Simulation summary

Compound; System; Functional; Remark; In 3d core-level shift (CLS) from the mean In binding energy in the pristine film [eV]
a-InGaZnO₄; "In atom (neighbours O at 2.07, 2.11, 2.25, 2.26, 2.27 and 2.29 Å; nearest metal Zn at 3.09 Å; 3.21 Å from the defect) at interstitial H (charge +1; as a hydroxyl; nearest metals Zn at 2.5 Å, In at 2.6 Å, Ga at 3.0 Å, In at 3.0 Å and In at 3.2 Å)"; HSE06 ΔSCF on r2SCAN geometries; "not checked against measurements; a learned potential made the glass; includes a lasting rearrangement of the glass; without the cell's charged background, about 0.2 eV higher per unit of positive charge"; 0.01